Computed values

[r²SCAN+rVV10] HfCl4 adsorbed on bare Pt(111), coverage 0.94 per nm², intact: d_min(Hf_ads-Pt_surf) = 2.52 Å, d_min(Cl_ads-Pt_surf) = 2.42 Å, largest Hf-Cl bond length change upon adsorption = 0.213 Å